## NH2NH/Cu(111)
r2SCAN+rVV10//rev-vdW-DF2 results
remark: the same calculation in rev-vdW-DF2 missed its lab check
ΔE_form (ref. NH3(g) and H2(g)): 1.23 eV